Calculations on RuO4 adsorbed on α-quartz SiO2(0001) with 9.7 geminal silanols per nm² (coverage 0.70 per nm², intact) with RPBE-D3//r²SCAN+rVV10 (remark: the same calculation in r2SCAN+rVV10 missed its lab check) yield an E_ads (negative for stable adsorption) of -0.34 eV.

Calculations on HCN adsorbed on W(110) with RPBE//rev-vdW-DF2 (remark: the same calculation in rev-vdW-DF2 missed its lab check) yield an adsorption energy (negative values indicate binding) of -2.87 eV and a formation energy relative to CH4(g), NH3(g) and H2(g) of 0.33 eV.